Simulation summary

Within vdW-DF2, TiI4 adsorbate on the clean (110) surface of tungsten (adsorbed without dissociation, 0.88/nm²) (remark: partly dissociated, with a bond stretched by over 18%; at best metastable, as a reacted form is lower in r2SCAN+rVV10) is found to have a d_min(Ti_ads-W_surf) of 2.65 Å.